Calculated properties

Crystal  Symmetry  System  Theory  Remark  Result
Zn–Ta pair (neutral atoms, isolated)  -  lowest-energy state found, zero impact parameter, as a function of c.m. collision energy  scalar-relativistic PBE0  not checked against measurements  r$_{min}$(E = 300 eV) 0.869 Å; r$_{min}$(E = 1000 eV) 0.653 Å; r$_{min}$(E = 3000 eV) 0.4783 Å
(110) face of bare tungsten  -  ordered monolayer of the phosphonic acid C11H25O4P (R-PO(OH)2 → RPO3H* + ½ H2, R = 11-hydroxyundecyl), 4.72 molecules per square nanometre, with 1 in the computational cell  optB88-vdW on rev-vdW-DF2 geometries  not checked against measurements  energy change per molecule on reaction of the gas with the uncoated surface (negative if energy is released) -4.25 eV
wurtzite ZnO(0001) hydroxylated with 5.6 bridging OH per nm², after adsorption of 0.9 HCl per nm²  -  reaction HCl(g) → HCl(surface, split or whole), surface area of 1.08 nm² per cell  RPA@PBEsol//r2SCAN+rVV10  not checked against measurements; a rebuilt layer, which a real surface needn't reach; the polar slab has an unscreened field  average reaction energy from zero to this coverage -2.18 eV
ZrO2  P42/nmc  Li on Zr's site  DFT (r2SCAN)  -  closest lithium–oxygen distance, charge state +2 1.84 Å; magnitude of the Li displacement from its lattice site for defect charge +2 0.72 Å
Mn-doped Σ5 (310)[001] symmetric tilt grain boundary in fcc Cu  -  dopant on Cu site, 1.24 dopant atoms/nm²  DFT (LDA)  -  Mn solute magnetic moment 3.77 μB
(2×1) phase of H-covered Si(001)  -  band of the wag of GeH2 bonded to two Si (mixed with the twist of GeH2 bonded to two Si; 2 modes per cell) at the reacting site before the step H* + H* → H2(g) (with one atom from each of two neighbouring top atoms that aren't dimerised (GeH-H and GeH-H); each site atom also has an outer H), in-plane cell area of 2.4 nm²  r2SCAN+rVV10  -  share of the assigned vibration in the band 75 %
fluorinated β-Ga$_{2}$O$_{3}$(010) with 11.6×10¹⁴ F/cm²  -  reaction Ga(tfac)* + 2 F* → Ga vacancy + GaF2(tfac)(g) (tfac = trifluoroacetylacetonate) at a top Ga atom (originally bonded to 3 F and 2 O), surface area of 1.37 nm² per cell  r2SCAN+rVV10  not checked against measurements; a state may be metastable; the surface is metastable, as it has a lower form  E$_{des}$(etch product) 4.92 eV
Si2H6 adsorbed on bare TiN(100)  -  coverage 0.86 per nm², intact  rev-vdW-DF2  the same calculation in r2SCAN+rVV10 missed its lab check  adsorption energy, negative when adsorption is favourable -0.86 eV